First-principles data

At the PET-MAD (a learned potential, grain ang: 24, relaxed ang: 16) level, a Σ13(320) copper grain boundary shows a GB energy of 0.824 J/m^2 and an excess volume ΔV/A of 0.218 Å.
According to r²SCAN, a coincidence site lattice grain boundary in molybdenum (Σ = 17, (334) boundary plane) has a GB energy of 2.04 J/m^2, an excess volume ΔV/A of 0.212 Å and a RA product of 0.707 fΩ m².